DFT results

[PBEsol] Ni₂B [I4/mcm], nitrogen on the boron site, 1 out of 8: substitutional energy = 2.85 eV
[PBE] A15 Cr₃Si, aluminum on the silicon site, 1 out of 8: substitutional energy = 1.05 eV